hexagonal Nb4AlC2As (P-6m2)
functional: MACE-MPA-0 (machine-learned potential)
remark: without LO-TO splitting
highest Γ-point phonon frequency: 510 cm-1

tetragonal ordered TiMoGe0.5Si0.5 (P4mm)
functional: hybrid DFT (HSE06)
computed band gap Eg: 0.00 eV

orthorhombic TiRhNiCu (Pmmm)
functional: OFR2
volume: 12.5 Å³ per atom

delafossite AgAlO2 (R-3m)
functional: DFT (r2SCAN)
lowest Γ-point phonon frequency excluding acoustic modes (imaginary reported as negative): 96.72 cm-1
lattice thermal conductivity at 300 K, averaged over x, y and z: 45.77 W m-1 K-1
phonon thermal conductivity κph in the plane normal to c at 300 K: 48.48 W m-1 K-1
κL along the c axis at 300 K: 40.34 W m-1 K-1
isotopically pure lattice thermal conductivity κ_pure at 300 K, averaged over x, y and z: 46.33 W m-1 K-1

orthorhombic GaAlPBi (Pmm2)
functional: B3LYP
computed direct band gap: 0.315 eV

cubic HfVW2 (F-43m)
functional: rSCAN
density of states within about 0.2 eV of the Fermi energy: 1.195 states/eV per atom
average Fermi velocity: 4.763 10⁵ m/s

monoclinic ordered Ga0.25Sc0.25Al0.5N (Cm)
functional: hybrid DFT (HSE06)
volume: 9.3 Å³ per atom

Ta2NiIrPt2Zn2 (C222)
functional: DFT (PBEsol)
volume: 14.4 Å³ per atom

orthorhombic calcium dioxide (Immm)
functional: hybrid DFT (HSE06)
remark: without LO-TO splitting
highest Γ-point phonon frequency: 962 cm-1

tetragonal HfZrRuZn (I4/mmm)
functional: HISS
lowest Γ-point phonon frequency excluding acoustic modes (imaginary reported as negative): 101.3 cm-1

tetragonal platinous sulfide, -4.5% biaxial strain in the (100) plane, other dimensions held
functional: DFT (r2SCAN)
average nearest-neighbour interatomic distance: 2.242 Å
shortest Pt nearest-neighbour distance: 2.237 Å
first-shell Pt bond distance (max.): 2.258 Å

InAlSe2 (C2/c)
functional: rev-vdW-DF2
formation energy per atom: -0.73 eV per atom